Computed values

## reactant complex of the gas-phase abstraction Ru(C6H6)(chd) + Cl → Ru(cyclo[CH2CHCHCHCHCH])(C6H6) + HCl, doublet; chd: 1,3-cyclohexadiene
PBE0-D3(BJ)//ωB97X-D3(BJ) results
remark: not checked against measurements
relative enthalpy at 298 K (vs. separated reactants): -170.7 kJ mol⁻¹

## decomposition SiICH2CHCH2* → SiCH2CHCH2* + I* over MnP-structured RhSi (011), Si termination, axes b < a < c
harmonic transition-state theory on optB88-vdW//rev-vdW-DF2 results
remark: the same calculation in rev-vdW-DF2 missed its lab check on barriers
log10 of the rate constant of the forward reaction in s⁻¹ at 200 °C: 9.7
log10 of the rate constant of the forward reaction in s⁻¹ at 300 °C: 10.2
log10 of the rate constant of the forward reaction in s⁻¹ at 400 °C: 10.6
log10 of the backward rate constant in site⁻¹ s⁻¹ at 300 °C and unit coverages: 9.0

## hexagonal La2O3 in P-3m1, interstitial O, charge -1, spin 1/2, about C2h symmetry, nucleus: La with 8 O at 2.35 to 2.85 Å, 2.65 Å from the atom with the most spin, mean of 4 alike
PBEsol on HSE06 geometries results
remark: this charge is never the stable one
net spin within the atom's Voronoi cell: -0.004 electrons

## amorphous indium gallium zinc oxide with an atomic ratio of In:Ga:Zn = 1:2:1, O atom (bonded to 2 Ga and 1 Zn; 3.35 Å from the defect) at interstitial H (charge -1; as a hydroxyl; nearest metals Ga at 2.3 Å, Zn at 2.3 Å, In at 2.6 Å, Ga at 2.8 Å and Ga at 3.0 Å)
HSE06 on r2SCAN geometries results
remark: such values missed their lab check; a learned potential made the glass; it may ionize in a larger cell; metals trap two of the electrons, and in HSE06 such forms are almost never as stable as charge +1
¹⁷O quadrupole coupling constant (C_Q): 4.40 MHz

## vacuum-separated HfO2 (011) slab containing 5 cation planes and constructed from the non-centrosymmetric orthorhombic structure (space group Pca2_1), polar axis along c, clean surfaces
r2SCAN+rVV10 results
remark: not checked against measurements
mean bond distance from O to its 2 nearest-neighbor cations at the surface the polarization points toward: 2.00 Å
mean Bader charge of 2-coordinate oxygen at the positively polarised face: -1.28 e
mean bond distance from O to its 3 nearest-neighbor cations at the surface the polarization points toward: 2.14 Å
mean Bader charge of 3-coordinate oxygen at the positively polarised face: -1.32 e

## stack of monoclinic HfO2(001) between TiN(111) electrodes
LAK results
remark: one small model of the interface
net electron gain of the electrode per interface area, Bader partitioning: -5.18 per nm²

## isolated system of one neutral sodium atom and one neutral germanium atom, lowest-energy state found, separate α and β spatial orbitals
scalar-relativistic r2SCAN results
S² expectation value at an internuclear distance of 0.15 Å: 0.75
S² expectation value at an internuclear distance of 0.2 Å: 0.75
S² expectation value at an internuclear distance of 0.25 Å: 0.76
S² expectation value at an internuclear distance of 0.3 Å: 0.76
S² expectation value at an internuclear distance of 0.35 Å: 0.75
S² expectation value at an internuclear distance of 0.4 Å: 0.75

## diamond (carbon), Se_{C} center, charge q = 0, n_def = 1×10²⁰ cm⁻³
HSE06 (partly with r2SCAN force constants) + T-matrix and Boltzmann transport results
remark: the same calculation in r2SCAN missed its lab check; from a small supercell, whose images affect the defect strongly; rough, as an atom is too loosely held to be harmonic; rough, as it relaxed to another structure than r2SCAN's; that move may be an artifact of one k-point; rough, as its distortion may be an artifact of one k-point
phonon thermal conductivity at 200 K: 243 W m⁻¹ K⁻¹
phonon thermal conductivity at 400 K: 303 W m⁻¹ K⁻¹
phonon thermal conductivity at 600 K: 317 W m⁻¹ K⁻¹

## Bi replacing Al at the Σ5 [001](210) symmetrical tilt boundary of fcc Al, 0 K tensile test normal to the GB at fixed cross section, one Bi solute per 0.18 nm² of GB, bicrystal model with 32 sites, 4.0 Å smallest width and 15 Å GB spacing, elongation relative to the clean bicrystal, tension positive
DFT-PBEsol results
σn at ε = 0%: -5.7 GPa
σn at ε = 3%: -1.9 GPa
σn at ε = 6%: 1.4 GPa
σn at ε = 9%: 3.6 GPa
σn at ε = 12%: 5.1 GPa
σn at ε = 15%: 6.3 GPa

## bare RuAl(110), Si atom (bonded to 2 H, and to 2 Ru of the surface) of intact adsorbed SiH2, coverage 1.00 per nm²
RPBE ΔSCF on r2SCAN+rVV10 geometries results
remark: its lab check passed, but had no case like this; at best metastable, as a reacted form is lower
silicon 2p3/2 electron binding energy below the Fermi level after calibration against a single experimental peak: 98.78 eV

## rhodium (Rh) in Fm-3m, B_{i} migration, path: the lowest for long-range travel
DFT-PBEsol results
remark: this method missed its lab check
lowest principal value of the migration dipole tensor, P_saddle − ⟨P_ground⟩ with the ground state averaged over its orientations (positive when it dilates the lattice): -0.8 eV
intermediate principal value of the saddle-point elastic dipole tensor relative to the orientation-averaged ground state (positive = expansive): 8.8 eV
maximum eigenvalue of the elastic dipole difference P_saddle − ⟨Pgs⟩, with ⟨ ⟩ the average over orientations (positive = expansive): 8.8 eV

## amorphous In-Ga-Zn oxide (In:Ga:Zn = 3:1:2), mean spectrum of 32 random O atoms, defect-free, 1 eV broadening, energy scale calibrated to ZnO's measured peak
r2SCAN with a full core hole results
remark: not checked against measurements; a learned potential made the glass
maximum cross-section σ_max of the 1st of 2 O K-edge absorption peaks: 0.89 Mb
O K-edge XANES peak height (absolute cross section, 2nd of 2 peaks): 0.76 Mb

## clean Mo(110), surface Mo atom (bonded to 10 Mo, and to Si of the adsorbate; level with the adsorbate-free surface's top heavy atom) beside reacted SiH2Cl2 (split into SiH2 (on Mo) and 2 × Cl (on Mo)), adsorbate coverage of 0.89 per nm²
r2SCAN ΔSCF on r2SCAN+rVV10 geometries results
remark: its lab check passed, but had no case like this; other products may be lower
molybdenum 3d5/2 electron binding energy below the Fermi level after calibration against a single experimental peak: 227.56 eV
Mo 3d5/2 core-level shift with respect to the substrate line: -0.33 eV
initial-state Mo 3d5/2 chemical shift referenced to the substrate signal: -0.28 eV
Mo 3d5/2 core-level shift from the substrate line (final-state part only): -0.05 eV

## gaseous tetrafluoroethylene (C2F4), F atom (bonded to C; one of 4 alike), isolated-molecule calculation
r2SCAN ΔSCF on r2SCAN+rVV10 geometries results
F 1s binding energy (referenced to the vacuum level, calibrated to one measured line): 694.88 eV
EB(F 1s) − EB(F 1s, F bonded to H in HF gas): 0.57 eV
F 1s CLS in the initial-state approximation, relative to F bonded to H in isolated HF molecules: 1.92 eV
final-state contribution to the F 1s core-level shift relative to F bonded to H in gas-phase HF: -1.35 eV

## Σ11 (332)[1-10] symmetric tilt grain boundary in CsCl-type RhAl
DFT-PBEsol results
remark: not checked against measurements
separation energy: 3.45 J m⁻²

## gas-phase ion-pair formation e⁻ + GaCl(OEt) → Ga(OEt)⁺ + Cl⁻ + e⁻
r2SCAN-D4//ωB97X-D3(BJ) results
remark: not checked against measurements
thermochemical threshold at 0 K: 7.60 eV